DFT results

We ran r2SCAN+rVV10 on a Si atom (bonded to O and 3 C) of intact adsorbed SiMe3(OH) on bare Si(100), with buckled dimers (p(2×2)) (coverage 0.85 per nm²) (remark: at best metastable, as a reacted form is lower) and found that its Si–O bond length is 1.75 Å, its min. Si-C bond distance is 1.84 Å, its largest bond length d(Si–C) is 1.85 Å and its height relative to the topmost heavy atom of the surface before adsorption is 2.7 Å. When the point defect As(i) in fluorite calcium difluoride is calculated with r²SCAN (remark: this charge state isn't settled), the Bader charge on As for defect charge state q = +4 is 2.53 e, the Bader charge on As for defect charge state q = +3 is 2.09 e, the Bader charge on As for defect charge state q = +2 is 1.42 e, the Bader charge on As for defect charge state q = +1 is 0.74 e, the Bader charge on As for defect charge state q = 0 is 0.09 e and the Bader charge on As for defect charge state q = -1 is -0.58 e.